Calculated properties

Crystal & Symmetry & Functional & Remark & Result & experimental value \\
\hline
GeMn4S2 & I4/mmm, tetragonal & r2SCAN meta-GGA & - & magnetic moment per atom 0.00 μB/atom & - \\
O6PoTi2 & P-31m, trigonal & r2SCAN meta-GGA & - & theoretical minimum direct band gap 1.97 eV & - \\
tetragonal chalcocite (dicopper sulfide) & - & r2SCAN meta-GGA & - & shear modulus μ 32 GPa; Young's modulus E 88 GPa & - \\
Cu2NaO4Y & P2_1/m, monoclinic & r2SCAN+rVV10 & - & magnetic moment per atom 0.00 μB/atom & - \\
Na8SSe3 & I4/mmm, tetragonal & HSE06 hybrid DFT & - & theoretical Eg 3.11 eV & - \\
Y2PbB2 & P-6m2 & r2SCAN meta-GGA & - & ρ 7.38 g/cm3; decomposition energy ΔEd (compound minus competing phases) 147 meV/atom; atomisation energy per atom 5.25 eV atom⁻¹; DOS at EF 0.53 per eV per atom & - \\
Al3CoGe2Y3 & P-62m, hexagonal & r2SCAN meta-GGA & - & ΔEf -0.77 eV atom⁻¹ & - \\
Cl7CrMn2 & R-3m, rhombohedral & r2SCAN+rVV10 & - & maximum local magnetic moment 4.35 μB; saturation magnetization 0.40 T; energy change from FM to the most stable non-FM ordering -2 meV per magnetic atom & - \\
ErCl3 & R32 & PBEsol, harmonic & - & lowest non-acoustic phonon frequency at Γ using the PBEsol functional (negative values denote imaginary modes) 46 cm-1; highest Γ-point phonon frequency without LO-TO splitting (PBEsol) 284 cm-1; lowest phonon frequency at cell-doubling q-points (PBEsol, negative if imaginary) 20 cm-1; upper edge of the PBEsol phonon spectrum 303 cm-1; ⟨ωph⟩ from PBEsol 145 cm-1; edge ratio ν_high/ν_low of the lowest-frequency vibrational band gap calculated with PBEsol (1 if no gap opens) 1.13 & - \\
CrNbO6Sr2 & I4/m, tetragonal & r2SCAN meta-GGA & - & magnetic moment per atom 0.00 μB/atom & - \\
RbCr3O8 & C2/m & r2SCAN meta-GGA & - & theoretical minimum direct band gap 1.62 eV & - \\
FeMoO12S3 & P2_1/c, monoclinic & r2SCAN meta-GGA & the magnetic order is undecided & maximum local magnetic moment 3.89 μB; saturation magnetization 0.11 T; energy change from FM to the most stable non-FM ordering -58 meV per magnetic atom & - \\
AuITe & P2_1/c, monoclinic & vdW-DF-cx & - & ρ 7.74 g/cm3 & - \\
ClIrTe & Pmmn, orthorhombic & r2SCAN+rVV10 & - & ρ 8.38 g/cm3; atomisation energy per atom 4.26 eV atom⁻¹; DOS at EF 0.055 per eV per atom & - \\
Cs2NaYBi2 & Ibam & HSE06 hybrid DFT & - & theoretical minimum direct band gap 1.65 eV & - \\
thallium monochloride (TlCl) & Fm-3m, cubic & r2SCAN meta-GGA & - & ρ 5.98 g/cm3; decomposition energy ΔEd (compound minus competing phases) 7 meV/atom; atomisation energy per atom 2.86 eV atom⁻¹ & density 6.37 g/cm³ (NaCl structure); TlCl (Pm-3m): cohesive energy 2.6 eV per atom \\
Pb2Rb2S3 & I2_13, cubic & r2SCAN+rVV10 & - & shear modulus μ 2 GPa; Young's modulus E 6 GPa & - \\
PdS & P42/mmc & HSE06 hybrid DFT & - & theoretical minimum direct band gap 1.06 eV & PdS (P42/m): band gap 1.6 eV (approximate, n-type) \\
CaF4Nd2S2 & I4/mmm, tetragonal & GGA-PBE & - & ΔEf -3.30 eV atom⁻¹ & - \\
F4ScTl & P4/mbm, tetragonal & HSE06 hybrid DFT & - & theoretical Eg 5.59 eV & - \\
La3MnN3 & Cmcm, orthorhombic & r2SCAN meta-GGA & - & volume per atom 17.9 Å3/atom & - \\
TiZn & P4/mmm & r2SCAN+rVV10 & - & magnetic moment per atom 0.00 μB/atom & - \\
AlMn2Rh4Sb & P4/mmm, tetragonal & r2SCAN meta-GGA & - & ρ 9.60 g/cm3; decomposition energy ΔEd (compound minus competing phases) 3 meV/atom; atomisation energy per atom 4.99 eV atom⁻¹; DOS at EF 0.27 per eV per atom & - \\
BiLaO3 & R3c, rhombohedral & HSE06 hybrid DFT & - & volume per atom 17.9 Å3/atom & - \\